DFT results

monoclinic Ag6 Mg1 Y1 (No. 12), neutral Ag vacancy (V$_\text{Ag}$) (next to 8 Ag, 3 Mg and 1 Y), 32-atom cell, from the pure elements / DFT (r2SCAN) / defect formation energy 0.8 eV
tetragonal Al1 Cu1 Rh2 (No. 123), neutral Cu on the Rh site (Cu$_\text{Rh}$), 32-atom cell, from the pure elements / DFT (r2SCAN) / defect formation energy 0.5 eV
rhombohedral Al3 Ti1 (No. 166), neutral Al on the Ti site (Al$_\text{Ti}$), 36-atom cell, Ti-rich / AM05 (remark: doubtful: it includes the strain energy of another functional's geometry) / defect formation energy 0.0 eV
monoclinic Ga2 In1 P3 (No. 3), neutral interstitial O atom (O$_\text{i}$), 24-atom cell, from the pure elements / DFT (r2SCAN) / defect formation energy -1.4 eV
trigonal Hg2 Se3 Zn1 (No. 156), neutral Hg vacancy (V$_\text{Hg}$) (site 1 of 2), 24-atom cell, from the pure elements / DFT-PBEsol / defect formation energy 1.8 eV
trigonal Hf2 Nb1 Se2 Te4 (No. 156), neutral Te vacancy (V$_\text{Te}$) (site 4 of 4), 36-atom cell, from the pure elements / r2SCAN+D3(BJ) / defect formation energy 3.3 eV
orthorhombic Mo1 Nb2 Ta1 W4 (No. 47), neutral W on the Mo site (W$_\text{Mo}$), 32-atom cell, from the pure elements / DFT-PBEsol / defect formation energy 0.1 eV
tetragonal Ca2 Ga1 Ge4 Zn3 (No. 115), neutral Zn vacancy (V$_\text{Zn}$) (5-fold site), 30-atom cell, from the pure elements / hybrid DFT (HSE06) (remark: doubtful: it includes the strain energy of another functional's geometry) / defect formation energy 0.3 eV
tetragonal Ge1 Ti1 V1 (No. 139), neutral Ge vacancy (Vac$_\text{Ge}$), 30-atom cell, from the pure elements / DFT (LDA) (remark: doubtful: it includes the strain energy of another functional's geometry) / defect formation energy 4.2 eV
trigonal C2 Hf1 N1 Zr2 (No. 156), neutral C vacancy (V$_\text{C}$) (next to 3 Hf and 3 Zr), 24-atom cell, from the pure elements / MACE-MPA-0 (machine-learned potential) / defect formation energy 1.8 eV
Ag6InSn (P-6m2), neutral Sn-on-Ag antisite (site 1 of 2), 24-atom cell, from the pure elements / MACE-MPA-0 (machine-learned potential) / defect formation energy 0.4 eV
BaOsFeO6 (P312), neutral O interstitial, 27-atom cell, from the pure elements / DFT-PBEsol (remark: doubtful) / defect formation energy 1.0 eV